Simulation summary

Cd3HgSe6Zn2 (P3m1, trigonal), point defect Vac_{Zn}[0] (site 1 of 2), cell size N_atoms = 36 | PBE (remark: doubtful: the moment doesn't fit the electron count, so bands are partly filled on this k-mesh) | total spin moment per cell: 0.847 μB | largest on-site spin moment: 0.081 μB
Cd2IP (P3m1, trigonal), point defect Vac_{P}[0], cell size N_atoms = 36 | LDA (remark: doubtful) | total spin moment per cell: 0.000 μB | largest on-site spin moment: 0.000 μB
Ge3N8Si2Zr (R-3m, rhombohedral), point defect C_{N} (next to 1 Si), 1-in-16 replacement | PBEsol | total spin moment per cell: 1 μB | largest on-site spin moment: 0.347 μB
O4TiZr (C2/m, monoclinic), point defect F_{O} (site 1 of 4), 1-in-24 replacement | LAK (remark: doubtful: the moment doesn't fit the electron count, so bands are partly filled on this k-mesh) | total spin moment per cell: 0.589 μB | largest on-site spin moment: 0.236 μB
Al5As6In (Cm, monoclinic), point defect Vac_{Al}[0] (site 4 of 5), cell size N_atoms = 36 | revPBE+D3(BJ) (remark: doubtful) | total spin moment per cell: 0.276 μB | largest on-site spin moment: 0.102 μB
O2Si (P1, triclinic), point defect N_{O} (site 5 of 8), N doping level: 12.5% | PBE | total spin moment per cell: 1 μB | largest on-site spin moment: 0.803 μB
alpha-O5SV, point defect Va_{O}[0] (1-fold site), cell size N_atoms = 28 | LDA | total spin moment per cell: 6 μB | largest on-site spin moment: 2.163 μB
AlCo (P-6m2), Pt substituting for Co, 1 in 18 | PBEsol (remark: doubtful) | total spin moment per cell: 8.887 μB